First-principles data

According to LAK, TaWMo4 (Cmme) (2 + 2 superlattice) has a theoretical band gap of 0.00 eV. According to HSE03, tetragonal PrSbTe (#129) has a theoretical band gap of 0.00 eV. According to DFT (LDA), orthorhombic SiGeO4 (#51) (superlattice with a 2 + 2 repeat) has a theoretical band gap of 3.98 eV. In experiments on SrTiO3 (cubic perovskite, Pm-3m), the band gap is 3.2 eV. At the DFT-PBEsol level, tetragonal SrTiO3 (#99) shows a theoretical band gap of 1.84 eV. At the PBEsol+D3 level, a sheet of SbGaSe2Te (parallel-stacked bilayer, Se on top of Se) shows a theoretical band gap of 0.00 eV. At the LDA (VWN) level, L10 NiFe shows a theoretical band gap of 0.00 eV. According to DFT-PBE, a sheet of WSSe has a theoretical band gap of 1.80 eV. At the PBE+D3(BJ) level, a sheet of Bi2Se2Te (two layers, turned 180°, Se over Bi) shows a theoretical band gap of 0.77 eV. According to DFT-PBE, monoclinic LiAgF (#12) (superlattice with a 2 + 2 repeat) has a theoretical band gap of 0.00 eV. According to LDA+SOC, a sheet of Ga2TeSe has a theoretical band gap of 0.85 eV. At the B3PW91 level, trigonal ScAlN2 (#156) shows a theoretical band gap of 4.95 eV. At the r2SCAN+D3(BJ) level, a sheet of InGaSeTe shows a theoretical band gap of 2.17 eV. According to DFT (LDA), a sheet of Pt3Se4Te2 (two layers, turned 180°, Se over Te) has a theoretical band gap of 0.00 eV. At the DFT-PBE level, hexagonal NiSe shows a theoretical band gap of 0.00 eV. At the HSE06@PBE level, orthorhombic Na2BiSbS3Se (#44) (superlattice with a 1 + 1 repeat) shows a theoretical band gap of 0.61 eV. According to HSEsol, a sheet of ZrSeTe (two stacked monolayers, same orientation, tellurium over hollow sites) has a theoretical band gap of 0.58 eV. At the HSEsol level, a sheet of Bi2Te3 (bilayer, 180° twist, Te on top of Te) shows a theoretical band gap of 1.16 eV. At the DFT-PBE level, monoclinic Zn3Cd3S2Se2Te2 (#7) (superlattice with a 2 + 2 repeat) shows a theoretical band gap of 0.64 eV. When Al0.25Ga0.25In0.5P (alloy, F-43m) is measured, the band gap is 2.25 eV (disordered alloy, at direct-indirect crossover composition). According to DFT (LDA), In2GaAlP4 (Pmm2) has a theoretical band gap of 1.32 eV. In the lab, HfTiO4 (orthorhombic, Pbcn) shows an optical gap of 3.42 eV (film, annealed, indirect allowed transition, XPS Hf:Ti 0.38:0.62, optical absorption). At the DFT-PBE level, orthorhombic HfTiO4 (#51) (superlattice with a 2 + 2 repeat) shows a theoretical band gap of 2.11 eV. According to rSCAN, hexagonal TaNbN2 (#187) has a theoretical band gap of 0.00 eV. According to HSE06@PBE, orthorhombic Mg3Zn3S2Se4 (#31) (superlattice with a 2 + 2 repeat) has a theoretical band gap of 3.08 eV. At the PBE+D3 level, a sheet of Sb2SSeTe (parallel bilayer, Te-on-Se stacking) shows a theoretical band gap of 0.32 eV. According to HSE06@PBE, trigonal Sn2SiGeC4 (#156) (superlattice with a 2 + 2 repeat) has a theoretical band gap of 2.00 eV.